{"formula": "bare (0001) face of ruthenium", "case": "dichlorobis(cyclopentadienyl)hafnium adsorbed on a full inhibitor layer of (dimethylamino)trimethylsilane (bound by SiMe3(NMe2) → SiC5H14N* + ½ H2; 1.9 per nm²), less one molecule per cell,, slab cell with a surface area of 1.57 nm²", "xc": "r2SCAN+rVV10", "shortest distance from the molecule's Cl to the surface's Ru [Å]": 2.51, "shortest distance from the molecule's Hf to the surface's Ru [Å]": 2.83, "precursor Hf height above the top non-hydrogen atom of the undisturbed layer [Å]": -1.8, "total Bader charge of the adsorbed molecule [e]": -0.32}